Simulation summary

We ran r²SCAN on Ti3Te2O12 in P321 and found that its mean atomic volume is 12 Å³ per atom.